| formula | symmetry | theory | density of states at the Fermi energy including spin-orbit interaction [per eV per atom] |
|---|---|---|---|
| Sr8AuZn2 | P-1 | r²SCAN | 0.86 |
| Ge5 Sb1 Te4 | I4/mmm | r2SCAN+rVV10 | 0.28 |